Calculated properties

* In1 Sb1 Se2 (space group R-3m): DFT-r2SCAN enthalpy of formation -0.32 eV atom⁻¹
* Br1 Cl1 Zr1 (space group R3m), two-dimensional structure, layer number N = 1: DFT (LDA) (remark: doubtful) conduction band minimum below the vacuum level 3.37 eV
* zinc blende tin carbide: vdW-DF-cx average volume per atom 16.2 A^3/atom
* Pb2Sn2SeTe3 (space group C2/m), (100) surface, 14.5 Å film: DFT (LDA) conduction band minimum below the vacuum level 4.31 eV
* Al1 Mo4 Nb2 Ti1 (space group R-3m), neutral aluminum on the niobium site (Al_Nb), vs. pure elements, 32 atoms/cell: DFT (LDA) (remark: doubtful: it includes the strain energy of another functional's geometry) formation energy 0.17 eV
* Ba1 F6 K1 V1 (space group P3m1), neutral copper interstitial defect (Cu_i), vs. pure elements, 27 atoms/cell: GAM (remark: doubtful: it includes the strain energy of another functional's geometry) formation energy 3.05 eV
* Mg2 S1 Se1 (space group Pmmn), (010) slab, 5.3 Å thick film: DFT (LDA) calculated smallest direct gap 2.523 eV
* Al1 Ga1 Ni1 Y1 (space group Cmc2_1): DFT-r2SCAN crystal density 5.821 g/cc, average distance from each atom to its closest neighbor 2.545 Å, lattice parameter along the a axis 4.025 Å, lattice constant b 10.27 Å, c 6.740 Å, average distance from Ga to its 4 nearest neighbors 2.514 Å
* C15 TiCr2, chromium-site antimony (Sb_Cr), substituted fraction x = 1/16: r²SCAN-L (remark: doubtful: it includes the strain energy of another functional's geometry) energy of substitution 0.34 eV
* Nb6WRh (space group I4/mmm), (100) surface, 4.6 Å film: HSE12 (remark: doubtful: it includes the strain energy of another functional's geometry) surface energy per unit area 2.63 J m-2
* Mo2 Se3 Te1 (space group Pm): r²SCAN+D3(BJ) density of states within about 0.4 eV of the Fermi energy 0.253 states/eV per atom
* Hf1 Ru3 Sc2 (space group P4/mmm), (101) slab, 9.1 Å thick film: DFT-PBEsol surface energy per unit area 2.56 J m-2